Calculations on Ge$_3$TeF$_6$ in P1, triclinic with r2SCAN+D4 yield a computed electronic band gap of 2.02 eV.

With hybrid DFT (HSE06), we obtain for NaGaH4 in Cmcm a computed electronic band gap of 5.93 eV.

Calculations on AlBiSCl$_4$ in I-4, tetragonal with hybrid DFT (HSE06) yield a computed electronic band gap of 3.78 eV.

With DFT (r2SCAN), we obtain for BePd$_3$H in P4/mmm, tetragonal a computed electronic band gap of 0.00 eV.

With DFT (r2SCAN), we obtain for AsPO4 in P21 a computed electronic band gap of 4.74 eV.

Calculations on BiSnSe2Br in C2/m with r2SCAN+rVV10 yield a computed electronic band gap of 0.44 eV.

With r2SCAN+rVV10, we obtain for AgTaSe3 in Cmcm a computed electronic band gap of 0.00 eV.

Calculations on ZnSe2S in Ama2 with hybrid DFT (HSE06) yield a computed electronic band gap of 1.85 eV.

Calculations on Zr$_2$LiTe$_2$S in R-3m, rhombohedral with hybrid DFT (HSE06) yield a computed electronic band gap of 0.00 eV.

With GW (G0W0@r2SCAN), we obtain for Ba2WO3F4 in Cc a computed electronic band gap of 6.27 eV.

Calculations on SnMg$_2$Cl$_6$ in P-31m, trigonal with hybrid DFT (HSE06) yield a computed electronic band gap of 4.06 eV.

Calculations on ScKH$_2$O in P4/mmm, tetragonal with DFT (r2SCAN) yield a computed electronic band gap of 1.93 eV.

Calculations on MgMo$_2$O$_7$ (magnesium dimolybdate) in P2$_1$/c, monoclinic with hybrid DFT (HSE06) yield a computed electronic band gap of 5.11 eV.

With DFT (r2SCAN), we obtain for NaTaSe2 in P63/mmc a computed electronic band gap of 0.69 eV.

Calculations on WNa$_2$S$_4$ in I-42m, tetragonal with r2SCAN+rVV10 yield a computed electronic band gap of 1.49 eV.

Calculations on SbOF in Pnma with hybrid DFT (HSE06) yield a computed electronic band gap of 4.70 eV.